r2SCAN+rVV10 shifted to the HSE06 gap predicts that CsAs2S4 [P-1, triclinic] has an onset of direct absorption at 1 per μm of 2.81 eV, a calculated onset above band gap of 0.24 eV, an onset of direct absorption at 10 per μm of 2.88 eV, a direct absorption at 589 nm of 0.00 per μm and an efficiency of an ideal solar cell 0.5 μm thick by direct absorption of 6.4 %.

r2SCAN+U shifted to the HSE06 gap predicts that RbCoF4 [P-1, triclinic] has an onset of direct absorption at 1 per μm of 4.15 eV, a calculated onset above band gap of 0.01 eV, an onset of direct absorption at 10 per μm of 4.81 eV, a direct absorption at 589 nm of 0.00 per μm and an efficiency of an ideal solar cell 0.5 μm thick by direct absorption of 0.0 %.